Calculated properties

We ran GGA-PBEsol on triclinic Pt4Cu5Al (space group P-1, no. 2) (remark: without LO-TO splitting) and found that its highest-frequency Γ mode without LO–TO splitting is 324 cm^-1.

When monoclinic Sc8C2N3 (space group C2/m, no. 12) is calculated with GGA-PBEsol (remark: without LO-TO splitting), the highest-frequency Γ mode without LO–TO splitting is 588 cm^-1.

When tetragonal Au4Cu (space group I4/mmm, no. 139) is calculated with EAM (force field) (remark: without LO-TO splitting), the highest-frequency Γ mode without LO–TO splitting is 208 cm^-1.

When tetragonal AuCu4 (space group I4/mmm, no. 139) is calculated with PET-OMat-S (machine-learned potential) (remark: without LO-TO splitting), the highest-frequency Γ mode without LO–TO splitting is 230 cm^-1.

We ran PET-OMat-S (machine-learned potential) on trigonal Pd2Ga2Al (space group P-3m1, no. 164) (remark: without LO-TO splitting) and found that its highest-frequency Γ mode without LO–TO splitting is 282 cm^-1.

When tetragonal BaGaAlTe4 (space group P4/nbm, no. 125) is calculated with PET-OMat-S (machine-learned potential) (remark: without LO-TO splitting), the highest-frequency Γ mode without LO–TO splitting is 314 cm^-1.

We ran PET-OMat-S (machine-learned potential) on tetragonal NiAuSn4 (space group P4/mmm, no. 123) (remark: without LO-TO splitting) and found that its highest-frequency Γ mode without LO–TO splitting is 145 cm^-1.

When monoclinic BaSnCuSe3 (space group P2_1/m, no. 11) is calculated with MACE-MPA-0 (machine-learned potential) (remark: without LO-TO splitting), the highest-frequency Γ mode without LO–TO splitting is 162 cm^-1.

When monoclinic ordered GaTe0.375Se0.625 (space group Cm, no. 8) is calculated with PET-OMAD-S+D3(BJ) (machine-learned potential) (remark: without LO-TO splitting), the highest-frequency Γ mode without LO–TO splitting is 298 cm^-1.

We ran GGA-PBEsol on hexagonal ordered V2Ge0.5Si0.5N (space group P-6m2, no. 187) (remark: without LO-TO splitting) and found that its highest-frequency Γ mode without LO–TO splitting is 617 cm^-1.

We ran PET-OMat-S+D3(BJ) (machine-learned potential) on In3Ga2P5 (space group C2) (remark: without LO-TO splitting) and found that its highest-frequency Γ mode without LO–TO splitting is 365 cm^-1.

We ran GGA-PBEsol on monoclinic Cs5H4Br (space group C2/m, no. 12) (remark: without LO-TO splitting) and found that its highest-frequency Γ mode without LO–TO splitting is 626 cm^-1.